Calculated properties

## one Bi atom on defect-free freestanding single-layer InSe
HSE06+rVV10 on r2SCAN+rVV10 geometries results
remark: not checked against measurements; assumes that the spin changes freely
Eb for penetration through the sheet, from the landing site: 1.43 eV

## Pt adatom on free-standing single-layer 1H-MoS2 under 6% biaxial tensile strain, with one S vacancy in the top face and one in the bottom face as close as possible
RPBE on r2SCAN+rVV10 geometries results
remark: not checked against measurements
Eb for penetration through the sheet, from the landing site: 0.00 eV

## lone copper atom on a free-standing one-layer 1H-WS2 membrane with a top-side S vacancy dimer
rev-vdW-DF2 on r2SCAN+rVV10 geometries results
remark: not checked against measurements
top-to-bottom penetration barrier (Eb) from the as-landed adsorbed state: 4.27 eV
activation energy for passing through the sheet from below, starting from the landing site: 3.04 eV

## Pb adatom on free-standing 1L 1H-WSe2 with one V_W point defect
HSE06+rVV10 on r2SCAN+rVV10 geometries results
remark: not checked against measurements; a trap on the path costs more to leave; from below, a trap on the path costs more to leave; assumes that the spin changes freely; leaving the opening costs more
top-to-bottom penetration barrier (Eb) from the as-landed adsorbed state: 1.09 eV
activation energy for passing through the sheet from below, starting from the landing site: 1.09 eV

## single Hf atom on freestanding monolayer h-BN with one B vacancy
r2SCAN+rVV10 results
remark: not checked against measurements; leaving the opening costs more
Eb for penetration through the sheet, from the landing site: 2.18 eV

## isolated Pd atom on a suspended pristine 1T-PtS2 monolayer
HSE06+rVV10 on r2SCAN+rVV10 geometries results
remark: not checked against measurements
Eb for penetration through the sheet, from the landing site: 3.75 eV

## one Ni atom on suspended single-layer 1H-WSe2 with two adjacent Se2 double vacancies, each an empty column
HSE06+rVV10 on r2SCAN+rVV10 geometries results
remark: not checked against measurements; a trap on the path costs more to leave; assumes that the spin changes freely; leaving the opening costs more
Eb for penetration through the sheet, from the landing site: 1.14 eV

## single Sc atom on freestanding pristine monolayer 1H-WS2
rev-vdW-DF2 on r2SCAN+rVV10 geometries results
remark: not checked against measurements; assumes that the spin changes freely
Eb for penetration through the sheet, from the landing site: 3.99 eV